Al3GaS4Te2 (Cm) by WC => mixing enthalpy with respect to I41md Ga$_{2}$S$_{2}$Te and I41md Al$_{2}$S$_{2}$Te -0.121 meV atom⁻¹